First-principles data

According to transition-state theory on optB88-vdW//r2SCAN+rVV10, HfCl4 adsorbed on bare C54-TiSi2(001) slab (1.57 nm² supercell, gas pressure 10 Pa) (remark: not checked against measurements; the slab has a lower form) has a log10(θ) at adsorption-desorption equilibrium for the intact molecule, 250 °C, reactions ignored of 0.0.
According to transition-state theory on r2SCAN+rVV10, MoOCl4 adsorbed on amorphous Al2O3 with 7.2 F per nm² (1.11 nm² cell, gas at 10 Pa) (remark: not checked against measurements; includes a rearrangement of the surface; one patch of a glass that a learned potential made; the slab has a lower form) has a log10(θ) at adsorption-desorption equilibrium for the intact molecule, 250 °C, reactions ignored of -2.0.
At the transition-state theory on ωB97M-V//r2SCAN+rVV10 level, HfCl4 adsorbed on a full inhibitor layer of aniline (bound by aniline → C6H6N* + H*; 1.4 per nm²), less one molecule per cell, on dehydrated amorphous SiO2 with 1.4 free OH groups per nm² and strained, exposed Si atoms (1.45 nm² supercell, gas pressure 10 Pa) (remark: not checked against measurements; one patch of a glass that a learned potential made; the slab has a lower form; with estimated vibrations) shows a log10(θ) at adsorption-desorption equilibrium for the intact molecule, 250 °C, reactions ignored of -0.3.
According to transition-state theory on r2SCAN+rVV10, (cyclopentadienyl)tris(dimethylamido)hafnium adsorbed on a full inhibitor layer of (dimethylamino)trimethylsilane (bound by SiMe3(NMe2) + H* → SiC3H9* + C2H7N; 2.5 per nm²), less one molecule per cell, on amorphous HfO2 with 6.7 OH/nm² (1.19 nm² supercell, gas pressure 10 Pa) (remark: not checked against measurements; one patch of a glass that a learned potential made; with estimated vibrations) has a log10(θ) at adsorption-desorption equilibrium for the intact molecule, 250 °C, reactions ignored of -5.2.